amorphous InGaZnO4 quenched at 270 K/ps, In atom (bonded to 6 O at 2.12 to 2.35 Å), defect-free, melt-quenched sample 3 by HSE06 on r2SCAN geometries (remark: such values missed their lab check, which had only other elements; a learned potential made the glass; the sign means little, as η is near 1) => ¹¹⁵In C_Q 165 MHz